Computed values

| Formula | Symmetry | Theory | Result |
|---|---|---|---|
| Ba6Pt2P | C2/m, #12 | r2SCAN+rVV10 | atomic volume 46.3 Å3/atom |
| ZrTaN3 | Pnma, #62 | r2SCAN | formation enthalpy -1.47 eV atom⁻¹ |